isolated Co adatom on the bare GaN(10-10) surface
functional: HSE06//r²SCAN+rVV10
remark: the same calculation in r2SCAN+rVV10 missed its lab check on barriers; functionals disagree on its spin
Ea for hopping along the fast-diffusion direction: 0.698 eV
second-lowest directional hopping barrier for surface diffusion: 1.418 eV

isolated neutral F–Rh diatomic system, unrestricted formalism, lowest electronic state obtained
functional: scalar-relativistic r²SCAN
Nα − Nβ at R = 0.2 Å: 2
Nα − Nβ at R = 0.25 Å: 2
Nα − Nβ at R = 0.3 Å: 2
Nα − Nβ at R = 0.35 Å: 2
Nα − Nβ at R = 0.4 Å: 2
Nα − Nβ at R = 0.45 Å: 2

W on Mo's site beside a vacancy of S in free-standing monolayer 2H-MoS2
functional: DFT-HSE06
remark: such sites, shapes and spins missed their lab check
net spin polarization N_↑ − N_↓ in the +1 charge state: 1 Bohr magnetons
shortest W–S interatomic distance at charge +1: 2.36 Å
q_Bader(W), charge state +1: 1.34 e
net spin polarization N_↑ − N_↓ in the 0 charge state: 0.0 Bohr magnetons
shortest W–S interatomic distance at charge 0: 2.37 Å
q_Bader(W), charge state 0: 1.30 e

reaction TiCp2* → Ti(Cp)* + (Cp)* on Al-terminated Al3Ti(110)
functional: harmonic transition-state theory on optB88-vdW//rev-vdW-DF2
remark: the same calculation in rev-vdW-DF2 missed its lab check on barriers
base-10 logarithm of the per-site reverse rate constant in s⁻¹ at 300 °C and unit coverages: 6.9

HCl-modified α-Al2O3(0001) (10.2 molecules/nm² adsorbed on the bare surface), 1.37 nm² slab cell
functional: r²SCAN+rVV10
remark: a rebuilt layer, which a real surface needn't reach
broken backbonds per supercell: 10

otherwise clean Ge(001)-2×1, reaction SiH2Cl* → SiHCl* + H* (decomposition of an adsorbed fragment; the group's H moves to a surface Ge atom that is bonded to its site, and its Si atom bonds to a surface Ge atom that is bonded to its site) at neighbouring atoms of two dimers in one row (Ge-SiH2Cl and Ge-Cl), 2.56 nm² cell
functional: r²SCAN+rVV10
ΔE_ZPE for the forward barrier, measured from the beginning of the path: -0.07 eV

otherwise clean GaN(10-10), reaction CH3* + H* → CH4(g) (recombinative desorption) at two bonded surface atoms (Sc-CH3 and N-H), 1.32 nm² cell
functional: rev-vdW-DF2//r²SCAN+rVV10
remark: not checked against measurements
reaction energy with products at infinite separation: 0.42 eV

gas-phase release of a singly charged hydrogen cation from PH2(NCO)⁺ to form PH(NCO)
functional: ωB97M-V//ωB97X-D3(BJ)
remark: not checked against measurements
0 K dissociation energy: 7.38 eV

the transition state of the gas-phase abstraction Cu(iPr-amd) + H → Cu(CH3CH(CH3)NC(CH3)NC(CH3)CH3) + H2, doublet path; iPr-amd: N,N'-diisopropylacetamidinate
functional: ωB97X-D3(BJ)
d(C–H) of the breaking bond: 1.57 Å
Mayer bond order of the breaking C–H bond: 0.30
r_H–H (bond being formed): 1.09 Å
Mayer bond order (MBO) of the H–H bond being formed: 0.30

bare Ru(0001), ordered monolayer of the alkyne C20H38 (R-C≡CH → RCC* + ½ H2, R = octadecyl), 5.29 molecules per nm², 1 per cell
functional: optB88-vdW on rev-vdW-DF2 geometries
remark: not checked against measurements; noisy by about 0.05 eV
work function of the bare surface: 5.31 eV

non-crystalline SiO2 with 4.1 surface OH groups per square nanometer, reaction CCTBA → Co2(CO)5(C6H10)* + CO (CCTBA = dicobalt hexacarbonyl tert-butylacetylene), lateral cell area 1.45 nm², under 10 Pa of gas
functional: transition-state theory on HSE06-D3(BJ)//r²SCAN+rVV10
remark: not checked against measurements; its electronic state is in doubt; one patch of a glass that a learned potential made; the slab has a lower form
kB T² d ln k_des/dT for the gaseous product at 250 °C: 0.18 eV
log10 of the desorption rate constant of the gaseous product in s⁻¹ at 250 °C: 12.2

isolated slab with 4 metal-atom layers built from bulk non-polar Pbcn HfO2 in the (110) orientation, indexed with a = 4.9 Å, b = 5.7 Å, c = 5.2 Å, coverage of 3 H2O per 39 Å² on each surface
functional: r²SCAN+rVV10
remark: not checked against measurements; some molecules are loosely bound and turn easily; sensitive to the arrangement of H; the k-mesh can miss a band edge
E_vac − E_VBM averaged over both surfaces: 7.46 eV
χ (mean of both faces): 1.94 eV
calculated Eg (counting any surface states): 5.52 eV

isolated neutral O–I diatomic system, lowest electronic state identified
functional: scalar-relativistic r²SCAN
highest occupied molecular orbital (HOMO) energy at r = 1.1 Å: -4.49 eV
highest occupied molecular orbital (HOMO) energy at r = 1.2 Å: -4.61 eV
highest occupied molecular orbital (HOMO) energy at r = 1.3 Å: -4.80 eV
highest occupied molecular orbital (HOMO) energy at r = 1.4 Å: -5.02 eV
highest occupied molecular orbital (HOMO) energy at r = 1.5 Å: -5.25 eV
highest occupied molecular orbital (HOMO) energy at r = 1.6 Å: -5.48 eV

rutile TiO2, (111) film at +2% biaxial strain, space group C2, the ideal rutile cell's axes a ≤ b, single domain at 0 K and fixed strain
functional: r²SCAN+rVV10 with PBEsol's Born charges and ε∞
remark: this method missed its lab check; functionals give different space groups; undoped rutile TiO2 comes out much too soft
smallest eigenvalue of the static dielectric tensor: 155
intermediate principal component of the diagonalized static dielectric tensor: 191
static relative permittivity εr (maximum principal value): 690

substitutional Ni on one Si site 0.5 Å below the Si-terminated (112) surface of tetragonal MoSi2
functional: r²SCAN+rVV10 on rescaled rev-vdW-DF2 geometries
remark: the same calculation in rev-vdW-DF2 missed its lab check on pure metals; metastable, as a structure with a displaced host atom lies lower
substitution energy relative to bulk Si and ferromagnetic bulk Ni: 0.36 eV
segregation energy relative to the equivalent site 4.4 Å below the surface (negative if this site is favored): -1.53 eV

Cl-for-O substitution in the TaN(001)/a-SiO2/TaN(001) stack (excess O: 4.0 nm⁻²), interface 1, 2.5 Å from the electrode's outermost plane, site bonded to 1 Si and 1 Ta, 8.0×10¹³ /cm²
functional: DFT-HSE06
remark: one site in one model; not checked against measurements
formation energy with the electron reservoir at the electrode Fermi level and Cl2 and O2 molecules as the atomic reservoirs: 2.70 eV

clean NiSi(010) (Pnma setting, b the shortest axis), Cl atom (bonded to Si of the surface) of adsorbed atomic Cl, surface coverage 0.89 nm⁻²
functional: r²SCAN on r²SCAN+rVV10 geometries
remark: the thin slab distorts; the surface is metastable, as it has a lower form
Bader atomic charge q(Cl) in the electronic ground state: -0.76 e
Bader charge of Cl with the core hole (hole charge included): -0.08 e
Bader electrons gained by the adsorbate upon core-hole creation (overestimates the charge transfer): 0.32

wurtzite ZnO [P63mc], As on O's site, charge +1, spin 1, about C1 symmetry, nucleus: O with 4 Zn at 1.93 to 2.00 Å, 3.26 Å from the atom with the most spin, mean of 3 alike
functional: DFT-HSE06
spin-up minus spin-down p occupation in the atom's PAW sphere: 0.045 electrons

indium-doped P6₃mc ZnO with 1.39% substitution on the zinc sublattice (5.9×10²⁰ dopant atoms/cm³), periodic dopants in charge state q = 0, undoped lattice parameters from r2SCAN, w/o SOC
functional: TASK on r²SCAN geometries
remark: the same calculation in HSE06 missed its lab check
calculated dopant-induced band-gap change ΔEg between host-derived band edges: -0.103 eV

H-terminated 4H-SiC(0001) (one H per surface Si atom), etch step (*C)3SiH + HCl(g) → (*C)2SiHCl + *CH (HCl breaking the Si-C back bond), A_cell = 0.98 nm²
functional: r²SCAN+rVV10
remark: on the hexagonally stacked one of this polytype's two terraces
HOMO level of the slab before the etch step (E_vac = 0): -6.13 eV
vacuum-referenced lowest unoccupied eigenvalue of the slab prior to the step: -3.29 eV
difference in outward supercell dipole between the transition state and the starting surface (TS minus surface): -0.22 e Å

Si-decorated Σ5 (310)[001] symmetric tilt GB in face-centred cubic Al, replacing Al, 0.99 solute atoms per nm²
functional: DFT-r2SCAN
nearest-neighbour Si–Al spacing (minimum): 2.51 Å
GB expansion along the plane normal, referenced to the clean GB: -0.05 Å

iridium in place of an nickel atom in amorphous Ni50Ta50, site average
functional: DFT-r2SCAN
remark: a learned potential made the glass
net Bader charge of Ir: -1.60 e
volume enclosed by the zero-flux surfaces around Ir: 19.5 Å^3
magnetic moment of Ir: 0.0 Bohr magnetons
distance from Ir to its nearest neighbor: 2.48 Å

Ni3Si2 [Cmcm, no. 63]
functional: rev-vdW-DF2
heat of formation at 298 K from harmonic phonons: -0.504 eV per atom

otherwise H-saturated Si(110), reaction SiCl4(g) → SiCl3* + Cl* (dissociative adsorption) at two bonded surface atoms (bare Si and bare Si), in-plane supercell area 1.25 nm²
functional: transition-state theory on RPBE//r²SCAN+rVV10
remark: r2SCAN+rVV10 missed its lab check on barriers
log10 of the reaction rate per free site in s⁻¹ from the gas at 1 Torr and 400 °C: -5.6
log10 of the reaction rate per free site in s⁻¹ from the gas at 1 Torr and 600 °C: -3.9
log10 of the reaction rate per free site in s⁻¹ from the gas at 1 Torr and 800 °C: -2.9
log10 of the reaction rate per free site in s⁻¹ from the gas at 1 Torr and 1000 °C: -2.1